## hexagonal CuPY (space group P-6m2)
PBEsol results
volume per atom: 17.0 Å³ per atom

## ZrMo3CN3 (space group P3m1)
PBEsol+DMFT results
largest long-lived d-shell local moment in the paramagnetic state: 0.102 Bohr magnetons
largest instantaneous d-shell magnetic moment: 1.713 Bohr magnetons
mass enhancement factor: 1.093

## Co2PtAl3 (space group P4/mmm)
HSE06 results
formation energy: -0.65 eV per atom

## tetragonal Cu2In2NiPdZr2 (space group P-4m2)
r2SCAN results
D(E) averaged from about 0.2 eV below to about 0.2 eV above E_F: 0.397 states/eV per atom

## ZrPt2S2Se4 (space group P3m1), +4.5% shear strain between [11-20] and [1-100]
rVV10 results
remark: without LO-TO splitting
highest Γ-point phonon frequency: 299 cm-1

## LuTi2Ga4 (space group I4/mmm)
HSE06 results
volume per atom: 17.3 Å³ per atom

## trigonal K2PbSe2 (space group P-3m1)
r2SCAN results
m_e*: 0.50 mₑ

## cubic F6PdSr (space group Fm-3m), (001) biaxial strain, ε_∥ = +3%, ε_⊥ = 0
HSEsol results
lowest optical phonon frequency at Γ (imaginary shown as negative): 41.19 cm-1

## tetragonal As4GeMg2Sn (space group I-4), with the lattice vectors of Cd2SnGeAs4
HSE06 results
theoretical E_g (direct): 1.259 eV

## HfZr2Ru3 (space group P4/mmm), -1.5% uniaxial strain along [001]
HSE06 results
D(E) averaged from about 0.2 eV below to about 0.2 eV above E_F: 0.181 states/eV per atom
energy relative to the unstrained structure: 4.471 meV atom⁻¹
applied uniaxial stress (σ > 0 for tension): -5.691 GPa

## tetragonal Ru2Ta2W (space group I4mm)
r2SCAN results
D(E) averaged from about 0.2 eV below to about 0.2 eV above E_F: 1.302 states/eV per atom
intraband plasma frequency ω_p (isotropic average): 4.211 eV
intraband plasma energy for polarisation parallel to the basal plane: 4.255 eV
c-axis unscreened plasma energy: 4.121 eV
ρ × λ (directional average): 8.675 10⁻¹⁶ Ω m²
in-plane ρ_0 × λ (⊥ c): 8.578 10⁻¹⁶ Ω m²

## monoclinic Au2Rb2Te4Th (space group C2/m)
r2SCAN results
theoretical E_g (direct): 1.197 eV